crystal & case & theory & remark & ²⁷Al isotropic hyperfine coupling constant [MHz] & axial part b of the aluminum-27 hyperfine interaction (A∥ = A$_{iso}$ + 2b) [MHz] \\
\hline
alpha-Al$_{2}$O$_{3}$ & Co$_{\mathrm{Al}}$, charge -2, spin 1, about C3 symmetry, nucleus: Al with 6 O at 1.90 to 1.93 Å, 2.6 Å from the atom with the most spin & DD-PBE0 on HSE06 geometries & the isotropic part lacks core polarization & -1.16 & 1.00 \\
aluminum nitride (AlN) & (Sc$_{\mathrm{Al}}$ + v$_{\mathrm{N}}$) complex, charge -2, spin 1/2, about C1 symmetry, nucleus: Al with 3 N at 1.93 to 1.96 Å, 2.77 Å from the atom with the most spin & DD-PBE0 on HSE06 geometries & the isotropic part lacks core polarization & -23.3 & 5.65 \\